Calculated properties

Task: estimate the transition-state theory on HSE06-D3(BJ)//r²SCAN+rVV10 result for the reaction H2O(g) → OH* + H* (dissociative adsorption) at the two atoms of one dimer (bare Si and bare Si) on clean Si(001)-(2×1) (surface supercell of 2.36 nm²) (remark: r2SCAN+rVV10 missed its lab check on barriers).
Answer: common logarithm of the rate constant in s⁻¹ for the adsorbed reactant to cross the barrier at 1000 °C 11.3